First-principles data

formula, symmetry, case, method, remark, result, experiment
InAgO, P-42m, -, GGA-PBE, doubtful: it includes the strain energy of another functional's geometry, ΔE_f -0.2 eV per atom, -
tetragonal LaBiGa2O6, P4/mmm, -, GGA-PBE, doubtful, reciprocal of the direction-averaged inverse hole effective mass 1.354 m_0, -
trigonal elemental sulfur, P3_221, (0001)-plane biaxial strain: +1.5%, r²SCAN+D3(BJ), -, lattice parameter along the a axis 7.650 angstrom; c 4.352 angstrom; D_calc 2.172 g/cm³; mean nearest-neighbour distance 2.056 angstrom; shortest center-to-vertex distance in the S coordination polyhedron 2.053 angstrom; largest S–ligand distance in the first coordination shell 2.063 angstrom, "unstrained S (Fddd): density 2 g/cm³ (293 K, crystalline)"
marcasite-type OsAs2, -, -, GGA-PBEsol, without LO-TO splitting, highest phonon wavenumber at q = 0 (without LO–TO splitting) 324 cm-1, -
cubic Cs2CuInI6, Fm-3m, -, r²SCAN, without LO-TO splitting, highest phonon wavenumber at q = 0 (without LO–TO splitting) 123 cm-1, -
rhombohedral PtNi5Al2, R-3m, constrained to the PtCu5Al2 lattice, GGA-PBE, doubtful, electronic density of states near the Fermi level (within about 0.2 eV) 0.849 states/eV per atom, -
hexagonal SbVSe4, P-6m2, uniaxially strained by +1% along [11-20], LDA, -, electronic density of states near the Fermi level (within about 0.2 eV) 0.518 states/eV per atom; spin polarization around the Fermi energy -30.17 %; largest on-site spin moment 0.983 μB, -
trigonal ZrTi2N3, P-3m1, "P-3m1 configuration, 33% heteroatomic pairs", vdW-DF-cx, -, electronic density of states near the Fermi level (within about 0.4 eV) 0.373 states/eV per atom, -
body-centered tetragonal zinc monoxide, -, -, GGA-PBEsol, -, bulk modulus 133 GPa, "ZnO (wurtzite, P63mc): bulk modulus 139.4 GPa"
β-Ga2Se3, Cc, -1.5% biaxial strain in the (100) plane, GGA-PBE, -, elastic strain energy 3.237 meV/atom; mean in-plane stress σ_∥ (positive = tensile) -1.173 GPa, -
monoclinic TiSnTe4, P2/m, uniaxially strained by -1% along [010], r²SCAN+D3(BJ)-ATM, -, cell volume per atom 30 Å³ per atom, -
monoclinic ordered GaSe0.875S0.125, Pm, -, PET-OMAD-S+D3(BJ) (machine-learned potential), -, bulk modulus 39 GPa, -